Simulation summary

DFT (LDA) run on monoclinic AlNb2MoW2 [C2/m] finished: electronic DOS in a window of about ±0.4 eV centered on the Fermi energy = 0.763 states/eV per atom
DFT (LDA) run on trigonal Ba3Sc2ZrO9 [P-3m1], +4.5% biaxial strain in the (11-20) plane, other dimensions held finished: electronic DOS in a window of about ±0.4 eV centered on the Fermi energy = 0.838 states/eV per atom